{"formula": "BaEuZn4Si3Ge", "sg": "Amm2", "case": "1 + 1 superlattice", "xc": "GGA-PBEsol", "remark": "doubtful", "DOS within ~0.4 eV of E_F [states/eV per atom]": 0.519}
{"formula": "PdPt2NiGe2", "sg": "P3m1, no. 156", "xc": "MS2", "DOS within ~0.4 eV of E_F [states/eV per atom]": 0.346}
{"formula": "ordered NiPdGe0.5Si0.5", "sg": "P4/mmm, no. 123", "case": "superlattice period 2 + 2", "xc": "r2SCAN meta-GGA", "DOS within ~0.4 eV of E_F [states/eV per atom]": 0.455}
{"formula": "SrRhNiBiSb", "sg": "Pma2", "case": "2 + 2 superlattice", "xc": "r2SCAN meta-GGA", "DOS within ~0.4 eV of E_F [states/eV per atom]": 0.588}
{"formula": "MgIr2Sn2", "sg": "Pmmn", "xc": "DFT-LDA", "DOS within ~0.4 eV of E_F [states/eV per atom]": 0.414}
{"formula": "A15 Ta3Au", "xc": "HISS", "DOS within ~0.4 eV of E_F [states/eV per atom]": 0.808}
{"formula": "Ti6ZnSn", "sg": "P4/mmm, no. 123", "case": "superlattice period 1 + 1", "xc": "HSE06 hybrid DFT", "DOS within ~0.4 eV of E_F [states/eV per atom]": 0.836}
{"formula": "CrFeSiGe", "sg": "P4/mmm, no. 123", "case": "superlattice period 2 + 2", "xc": "GGA-PBEsol", "DOS within ~0.4 eV of E_F [states/eV per atom]": 0.977, "spin polarization around the Fermi energy [%]": -25.49, "maximum local spin moment [μ_B]": 1.988, "magnetocrystalline anisotropy per atom (positive favours an easy axis over an easy plane) [meV per atom]": -0.017, "magnetocrystalline anisotropy constant K (K > 0 for an easy axis) [MJ/m³]": -0.236, "orbital part of the moment on the most strongly magnetic element [μ_B]": 0.004}
{"formula": "CaLaCu2Si2Ge2", "sg": "Amm2, no. 38", "case": "superlattice period 1 + 1", "xc": "r2SCAN+D3(BJ)", "DOS within ~0.4 eV of E_F [states/eV per atom]": 0.302}
{"formula": "Mo2RhNi", "sg": "Pmmn, no. 59", "xc": "GGA-PBEsol", "DOS within ~0.4 eV of E_F [states/eV per atom]": 0.726}
{"formula": "TiNbPd4Al2", "sg": "P-6m2, no. 187", "case": "superlattice period 1 + 1", "xc": "optB88-vdW", "DOS within ~0.4 eV of E_F [states/eV per atom]": 0.661}
{"formula": "Fe2CoAl4", "sg": "I4/mmm, no. 139", "xc": "DFT-LDA", "remark": "doubtful: the average over energy may be far from the value at the Fermi level itself, and can even change the other way", "DOS within ~0.4 eV of E_F [states/eV per atom]": 0.751}
{"formula": "CoGe", "sg": "Pnma, no. 62", "xc": "HISS", "DOS within ~0.4 eV of E_F [states/eV per atom]": 0.420}
{"formula": "NbMoC2", "sg": "P63/mmc, no. 194", "xc": "vdW-DF", "DOS within ~0.4 eV of E_F [states/eV per atom]": 0.790}
{"formula": "Fe3Co4Cu", "sg": "P4/mmm, no. 123", "xc": "GGA-PBEsol", "DOS within ~0.4 eV of E_F [states/eV per atom]": 0.747, "spin polarization around the Fermi energy [%]": -38.36, "maximum local spin moment [μ_B]": 2.654}
{"formula": "YPt2Pb", "sg": "P63/mmc, no. 194", "xc": "SCAN+rVV10", "DOS within ~0.4 eV of E_F [states/eV per atom]": 0.461}
{"formula": "ZnRuPt3", "sg": "P2/c, no. 13", "case": "superlattice period 2 + 2", "xc": "r2SCAN meta-GGA", "DOS within ~0.4 eV of E_F [states/eV per atom]": 0.954}
{"formula": "LaCePt8", "sg": "P4/nmm", "case": "2 + 2 superlattice", "xc": "r2SCAN meta-GGA", "DOS within ~0.4 eV of E_F [states/eV per atom]": 1.171}
{"formula": "ordered CuSi0.5Ge0.5AsTe", "sg": "R3m, no. 160", "case": "superlattice period 2 + 2", "xc": "r2SCAN meta-GGA", "DOS within ~0.4 eV of E_F [states/eV per atom]": 0.264}
{"formula": "BaSi2", "sg": "P6/mmm, no. 191", "xc": "GGA-PBEsol", "DOS within ~0.4 eV of E_F [states/eV per atom]": 0.518, "shear modulus (VRH average) [GPa]": 28.78, "Young's modulus (Voigt–Reuss–Hill average) [GPa]": 73.76, "elastic modulus C11 [GPa]": 84.33, "elastic modulus C12 [GPa]": 53.91, "elastic modulus C13 [GPa]": 32.94}
{"formula": "Ti4GeBCP", "sg": "P-6m2, no. 187", "case": "superlattice period 2 + 2", "xc": "LAK", "DOS within ~0.4 eV of E_F [states/eV per atom]": 0.412}
{"formula": "Ti4CrMoCo2", "sg": "Pmma", "case": "2 + 2 superlattice", "xc": "r2SCAN meta-GGA", "DOS within ~0.4 eV of E_F [states/eV per atom]": 0.750, "spin polarization around the Fermi energy [%]": -13.30, "maximum local spin moment [μ_B]": 1.787}
{"formula": "HfTaCr4", "sg": "F-43m, no. 216", "xc": "HSE06 hybrid DFT", "DOS within ~0.4 eV of E_F [states/eV per atom]": 0.400}
{"formula": "VSeS", "sg": "P-3m1, no. 164", "case": "superlattice period 2 + 2", "xc": "vdW-DF-cx", "DOS within ~0.4 eV of E_F [states/eV per atom]": 0.665}